Calculated properties

According to TASK on r2SCAN geometries, In-site-doped In₂O₃ (Ia-3) with [Ce]/([Ce] + [In]) = 3.12% (9.5×10²⁰ cm⁻³) (neutral dopants periodically arranged on sites of symmetry 2 with 6-fold oxygen coordination, undoped lattice constants from r2SCAN, SOC omitted) (remark: not checked against measurements; another form is close in energy, and other methods may prefer it; dopant states pin the Fermi level, so the carrier count is an estimate) has a mean energy of the minority-spin Ce f level in the conduction band (above the valence band edge) of 4.81 eV, a bottom of the minority-spin Ce f level in the conduction band (above the valence band edge) of 4.63 eV, a top of the minority-spin Ce f level in the conduction band (above the valence band edge) of 5.14 eV, a filling of the minority-spin Ce f level in the conduction band of 0.0 % and a share on Ce of the minority-spin Ce f level in the conduction band of 88 %.
According to r²SCAN, He trapped at a vacancy of Ti in TiSi2 (Cmcm) (He next to 10 Si) has a Bader charge on He of -0.09 e and a He Bader volume of 5.1 Å³.
At the DD-PBE0 on HSE06 geometries level, a Zn-on-Ga substitution next to a Zn-on-Ga substitution in 3C-gallium(III) phosphide (charge -1, spin 1/2, about C2v symmetry, nucleus: Ga with 4 P at 2.36 to 2.38 Å, 5.91 Å from the atom with the most spin, mean of 2 alike) (remark: probably depends on the cell's size) shows a local spin population from Voronoi analysis of 0.009 electrons.
According to rev-vdW-DF2, the band of the symmetric C-H stretch of CH3 bonded to Al and Ir (one mode per cell) at the reacting site before the step Cl* + AlMe2* → AlMe2Cl (earlier: AlMe2Cl monomer dissociates at its bond to Cl) on bare (111)-oriented Ir (lateral cell size 1.0 nm²) (remark: such values missed their lab check in r2SCAN+rVV10) has a harmonic frequency of 2866 cm^-1.
According to r2SCAN on HSE06 geometries, a Si-on-Ga substitution next to an O-on-As substitution in zinc-blende gallium(III) arsenide (F4̄3m) (charge -1, spin 1/2, about Cs symmetry, nucleus: O with 1 Si at 1.60 Å and 1 Ga at 1.95 Å, part of the defect, 2.95 Å from the atom with the most spin) (remark: this charge is never the stable one) has a ¹⁷O quadrupolar coupling constant C_Q of -6.10 MHz and a local spin population from Voronoi analysis of 0.029 electrons.
According to HSE, a regular Si-Si bond with added NH near the interface of SiO2 on relaxed Si0.25Ge0.75(001) (within Si₀.₂₅Ge₀.₇₅, 0.7 Å from interface no. 2) (remark: one site in one model; one charge is only metastable; a lower structure may be missing; its rebonding leaves an atom further out short of a bond; this method missed its lab check) has a (0/-1) charge transition level above the VBM of Si₀.₂₅Ge₀.₇₅ of 2.28 eV, a (0/-2) charge transition level above the VBM of Si₀.₂₅Ge₀.₇₅ of 1.60 eV and a (-1/-2) charge transition level above the VBM of Si₀.₂₅Ge₀.₇₅ of 0.93 eV.
According to optB88-vdW//rev-vdW-DF2, the surface step RuCl(CO)₃* + AlH₃Cl* → RuHCl(CO)₃* + AlH₂Cl* on the Al/Ru-terminated (110) face of RuAl (remark: this method puts whole depositions too far uphill) has a reaction energy relative to isolated adsorbed species, without coadsorbate interactions of -0.53 eV.
At the CCSD(T)//ωB97X-D3(BJ) level, the gas-phase protolysis SiH2Cl2 + CH3SH → SiH2ClSCH3 + HCl (remark: the same calculation in ωB97M-V missed its lab check on activation energies; part of the path wasn't followed, so the barrier may be higher) shows a 298 K activation enthalpy for the singlet channel measured from the separated-reactant asymptote of 104.4 kJ mol⁻¹.
At the TASK on r2SCAN geometries level, AlAs:C (F-43m, N_C = 3.4×10²⁰ cm⁻³, 1.56% of As sites) (periodically repeated neutral dopants, lattice constants fixed at the undoped r2SCAN values, no SOC) (remark: the same calculation in HSE06 missed its lab check) shows an optical m* for p-type carriers of 0.549 m0 and an unscreened Drude plasma energy of 0.926 eV.
According to rev-vdW-DF2, the decomposition of surface-bound SiH(CH₃)₃ to surface-bound Si(CH₃)₃ and hydrogen adatom on Pt(111) (remark: this method missed its lab check; the path may rise further; it probably has a faster way to split; only an estimate, as no saddle converged) has an activation energy from the adsorbed reactant of 0.50 eV and an E_TS relative to the gas-phase reactant of -0.01 eV.
According to rev-vdW-DF2, a parallel bilayer of CdI2-type CaBr2 in AbC BcA stacking (sites lettered from the bottom, anions in capitals) (remark: not checked against measurements) has an interlayer C-mode frequency (rigid-layer approximation) of 14.8 cm^-1 and an interlayer breathing mode frequency in the rigid-layer approximation of 28.7 cm^-1.
According to HSE, O-site vacancy in amorphous quaternary In–Ga–Zn–O, In:Ga:Zn = 1:4:1 (O-site coordination 1 In + 1 Ga + 1 Zn, mean of 3 sites) (remark: a learned potential made the glass; not checked against measurements) has a lowest vacancy hopping barrier for a single hop in the +2 charge state of 0.44 eV.
According to r2SCAN molecular dynamics, a recoil event initiated on the tellurium sublattice of antimony(III) telluride (Sb₂Te₃) (tetradymite structure, site with 6 Sb neighbours, 140 atoms, T = 0 K, r2SCAN+rVV10 lattice, knock-on along [0.09 0.91 -1 -0.23] at 41° to the closest bond direction, path passing 0.9 Å from the Te atom 4.3 Å ahead) (remark: not checked against measurements; from the kinematics of one head-on collision with a free atom) has a lowest Xe ion impact energy that can deliver the threshold recoil for any residual damage of 16.4 eV and a threshold electron energy for any lasting knock-on damage of 601 keV.
According to PBEsol ΔSCF on r2SCAN geometries, an Al atom (bonded to 4 O at 1.75 to 1.91 Å and 1 F at 1.81 Å; bonded to the added F; 3.0 Å into the amorphous Al2O3 from the electrode's outer plane) at F on O's site (1.8 Å into the amorphous Al2O3 from the electrode's outer plane) in a stack of amorphous Al2O3 between W(110) electrodes with 6.2 more O per nm² (remark: atoms' shifts narrowly missed their lab check; one small model of the interface; the stack has a lower, rebuilt form; includes a wider rearrangement of the stack; atoms move off their sites; the oxide's binding energies are probably too high) has an Al 2p XPS peak position in binding energy (E_F = 0, calibrated to one measured peak) of 75.02 eV.
According to RPBE-D3(0) on r2SCAN+rVV10 geometries, a single N atom on suspended graphene containing a hexavacancy (one C6 ring removed) (landing-site geometry) has a largest antiparallel local magnetic moment (magnitude, within the PAW sphere) of 0.53 μ_B and a largest site-projected magnetic moment, absolute value within its PAW sphere of 0.53 μ_B.
At the r²SCAN level, niobium diffusion along the (101̄1)[12̄10] symmetric tilt grain boundary in hexagonal close-packed ruthenium (remark: this method missed its lab check) shows a segregation energy from the energetically most favorable site in bulk ruthenium (negative if exothermic) of -0.40 eV.
At the HSE level, Re on Hf's site in monoclinic HfO2 (P21/c) shows a lowest stable net charge of -5 e.
At the LAK on r2SCAN geometries level, an O atom (bonded to 1 In, 1 Ga and 1 Zn; to 2 In, 1 Ga and 1 Zn without the defect; 2.61 Å from the defect) at interstitial H (charge -1; as a hydroxyl; nearest metals Zn at 2.4 Å, In at 2.5 Å, In at 2.5 Å, Ga at 2.7 Å and Ga at 2.7 Å) in amorphous In-Ga-Zn oxide (In:Ga:Zn = 2:3:1) (remark: such values missed their lab check; a learned potential made the glass; metals trap two of the electrons, and in HSE06 such forms are almost never as stable as charge +1) shows a ¹⁷O NMR quadrupolar coupling parameter C_Q of 4.29 MHz.
At the ωB97M-V//r2SCAN+rVV10 with a CCSD(T) cluster correction level, the etch step (*N)2Si(OH)2 + H2O(g) + NH3(g) → (*N)Si(OH)3 + *NH + NH3(g) (H2O breaking the Si-N back bond, with NH3 as the proton's relay; once the site has reacted with 1 H2O; the site also has a dative bond to *NH2) on β-Si3N4(0001) with 6.0 NH2 and 6.0 NH per nm² (1.50 nm² cell) (remark: not checked against measurements; other bonds change too) shows an E_rxn, isolated reactants to isolated products of -1.56 eV, a reaction energy from the separated reactants to the adsorbed products, before desorption of -1.92 eV and a reaction energy of the product desorption step of 0.36 eV.
At the r²SCAN level, O interstitial near the amorphous Al₂O₃/amorphous InGaZn₄O₇ interface (4.3 Å into the amorphous InGaZn4O7 from interface 1, bonded to 1 Ga + 1 In + 2 Zn at charge 0, bonded to 2 Al + 1 In + 1 Zn at charge -2) (remark: one site in one model; includes a wider rearrangement of the stack; the defect moves or rebonds away from this site; not converged with the cell's size; its depth differs with its charge; the same calculation in HSE06 missed its lab check) shows a defect effective U parameter centered on charge state -1 of -1.10 eV.
At the r2SCAN+rVV10 level, an F atom (bonded to Zn of the surface) of reacted ClF3 (split into ClF2 (on O and Zn) and F (on Zn)) on fluorinated ZnO(101̄0) surface of wurtzite, 11.9 F per nm² (areal coverage of 0.75 per square nanometer) (remark: the surface is metastable, as it has a lower form; other products may be lower) shows a distance from adsorbate F to the bonded surface Zn atom of 1.84 Å and a vertical offset Δz from the highest non-H atom of the pre-adsorption surface of 0.9 Å.
At the rev-vdW-DF2 level, CH₂CCHC(CH₂)O(ads) on NiAl(100) with Al termination shows a minimum adsorbate–surface C–Al distance of 2.00 Å, a minimum adsorbate–surface O–Al distance of 1.84 Å, a longest C–C bond in the adsorbed species of 1.47 Å and an intra-adsorbate C–O bond length of 1.32 Å.
According to r2SCAN+rVV10, the band of the bend of OH bonded to Hf and Si (mixed with the Si-O stretch of O bonded to Hf and Si; 2 modes per cell) at the reacting site after the step O-HfBr3* + NH3 → O-HfBr2(NH2)* + HBr (earlier: HfBr4 binds at O-H and loses Br as HBr) on α-cristobalite SiO₂(101) surface with 4.9 single silanol groups per nm² (lateral cell size 1.6 nm²) (remark: the product may have lower forms) has a contribution of the assigned motion to the band of 43 %.
At the r2SCAN+rVV10 level, ferroelectric orthorhombic (Pca2_1) Hf₀.₅Zr₀.₅O₂(111) sandwiched between short-circuited Rh(111) electrodes (6 cation planes thick, ordered alloy, fcc Rh strained to fit the film, abrupt single-domain model, polarization counted from cubic fluorite, with 1/2 H added for each outermost cation at its top interface, polarized away from the top interface, at the interface that the polarization points away from) (remark: not checked against measurements) shows an interface distance d from the film's terminal cations to the electrode's first atomic layer of 3.05 Å, a rumpling of the electrode's first atomic plane of 0.17 Å, an areal charge density σ of the nearer electrode half from Bader analysis of 1.55 e/nm², an average net charge on the film's outermost hydrogen atoms from Bader analysis of -0.18 e, an average net charge on the film's outermost oxygen atoms from Bader analysis of -1.23 e and a largest outward offset of the film's H from its terminal cation layer of 2.26 Å.